First-principles data

r²SCAN run on orthorhombic TiSi2 (titanium disilicide) [Fddd, orthorhombic], C54 structure, axes b < a < c, uniaxial compression along [100], other stresses relaxed (remark: past the first instability in r2SCAN) finished: interatomic distance of the Si-Si neighbours stretched most by the load at 12% strain in compression = 2.530 Å, interatomic distance of the Si-Si neighbours stretched most by the load at 14% strain in compression = 2.540 Å, interatomic distance of the Si-Si neighbours stretched most by the load at 14.8% strain in compression = 2.552 Å, interatomic distance of the Si-Si neighbours stretched most by the load at 15% strain in compression = 2.559 Å
r²SCAN run on orthorhombic ZrSi2 (zirconium disilicide) [Cmcm, orthorhombic], C49, cell axes c < a < b, shear loading in the (100)[001] system with the other stress components held at zero (remark: past the first instability in r2SCAN) finished: interatomic distance of the Si-Si neighbours stretched most by the load at 14% strain in shear = 2.825 Å, interatomic distance of the Si-Si neighbours stretched most by the load at 17.5% strain in shear = 2.896 Å, interatomic distance of the Si-Si neighbours stretched most by the load at 21% strain in shear = 2.972 Å, interatomic distance of the Si-Si neighbours stretched most by the load at 24.5% strain in shear = 3.051 Å, interatomic distance of the Si-Si neighbours stretched most by the load at 28% strain in shear = 3.133 Å
r²SCAN run on hexagonal NbSi2 (niobium disilicide) [P6222, hexagonal], C40 phase, under uniaxial tensile stress along [0001] (remark: past the first instability in r2SCAN) finished: length of the most stretched Si–Si bond at 17.5% tensile strain = 2.895 Å, length of the most stretched Si–Si bond at 20% tensile strain = 2.945 Å, length of the most stretched Si–Si bond at 22.5% tensile strain = 2.994 Å